First-principles data

formula	symmetry	functional	remark	result
VO	I-4m2	PBEsol	doubtful: the average over energy may be far from the value at the Fermi level itself, and can even change the other way	density of states within about 0.4 eV of the Fermi level 0.672 states/eV per atom
CsRb2BiO4	I-42m	SCAN	-	calculated smallest direct gap 2.385 eV